crystal & space group & case & theory & remark & result \\
\hline
V2W & I4/mmm, #139 & in the unit cell of Ta2W & rMS-RPBEl & - & density of electronic states g(E) within roughly 0.2 eV on either side of the Fermi level 1.540 states/eV per atom; Fermi velocity averaged over the Fermi surface 2.984 10⁵ m/s \\
MoCu4 & R-3m, #166 & in the unit cell of MoPd4 & WC & - & density of electronic states g(E) within roughly 0.2 eV on either side of the Fermi level 0.585 states/eV per atom \\
W2VC2Si & Amm2, #38 & - & HSEsol+SOC & - & density of electronic states g(E) within roughly 0.2 eV on either side of the Fermi level 0.380 states/eV per atom \\
TiPtS2Se2 & P-3m1, #164 & - & LDA & - & density of electronic states g(E) within roughly 0.2 eV on either side of the Fermi level 0.256 states/eV per atom; polycrystalline shear modulus in the Voigt-Reuss-Hill approximation 42.42 GPa; Young's modulus (Voigt–Reuss–Hill average) 103.6 GPa; elastic modulus C11 175.3 GPa; elastic modulus C12 51.26 GPa; elastic modulus C13 30.71 GPa \\
TaAg2Ga3 & P4mm, #99 & in the unit cell of TaAg2Al3 & WC & doubtful & density of electronic states g(E) within roughly 0.2 eV on either side of the Fermi level 0.443 states/eV per atom \\
CaGe2Zn2 & I4/mmm, #139 & in the unit cell of CaCu2Zn2 & LDA (VWN) & - & density of electronic states g(E) within roughly 0.2 eV on either side of the Fermi level 0.315 states/eV per atom \\
Pd2Au2Sn & I4/mmm & - & PBEsol & - & density of electronic states g(E) within roughly 0.2 eV on either side of the Fermi level 0.361 states/eV per atom; unscreened plasma energy averaged over polarisation directions 6.361 eV; ab-plane unscreened plasma frequency 6.903 eV; intraband plasma energy for polarisation parallel to the c axis 5.107 eV; product of resistivity and electron mean free path, averaged over directions 10.60 10⁻¹⁶ Ω m²; ρλ figure of merit for basal-plane transport 9.022 10⁻¹⁶ Ω m² \\
LaAl2Si2 & P-3m1, #164 & - & PBEsol & - & density of electronic states g(E) within roughly 0.2 eV on either side of the Fermi level 0.385 states/eV per atom \\
Hf2WTiSi4 & Pmm2, #25 & - & r²SCAN+SOC & - & density of electronic states g(E) within roughly 0.2 eV on either side of the Fermi level 0.530 states/eV per atom \\
Co2PdPt5 & I4/mmm, #139 & - & AM05 & - & density of electronic states g(E) within roughly 0.2 eV on either side of the Fermi level 1.464 states/eV per atom; spin polarisation near the Fermi level -48.77 %; highest spin moment of any atom 1.956 μB \\
IrPt & R-3m, #166 & - & vdW-DF3-opt1 & - & density of electronic states g(E) within roughly 0.2 eV on either side of the Fermi level 1.273 states/eV per atom; Fermi velocity averaged over the Fermi surface 4.554 10⁵ m/s \\
Sr2RhAg & P4/mmm, #123 & - & PBEsol+SOC & doubtful & density of electronic states g(E) within roughly 0.2 eV on either side of the Fermi level 0.281 states/eV per atom \\
Mg2Ge & P4/nmm, #129 & - & revTPSS & - & density of electronic states g(E) within roughly 0.2 eV on either side of the Fermi level 0.276 states/eV per atom \\
MgTi2Cu3 & P4/mmm, #123 & in the unit cell of MgTi2Pd3 & r²SCAN+D3(BJ) & - & density of electronic states g(E) within roughly 0.2 eV on either side of the Fermi level 0.721 states/eV per atom; spin polarisation near the Fermi level 13.35 %; highest spin moment of any atom 0.767 μB \\
Sc2TiZn6 & P6/mmm, #191 & - & PBEsol & - & density of electronic states g(E) within roughly 0.2 eV on either side of the Fermi level 0.735 states/eV per atom; spin polarisation near the Fermi level -9.01 %; polycrystalline shear modulus in the Voigt-Reuss-Hill approximation 65.42 GPa; Young's modulus (Voigt–Reuss–Hill average) 160.0 GPa; elastic modulus C11 214.2 GPa; elastic modulus C12 52.86 GPa \\
CoNiRu4 & P4/mmm & - & TM & - & density of electronic states g(E) within roughly 0.2 eV on either side of the Fermi level 1.180 states/eV per atom \\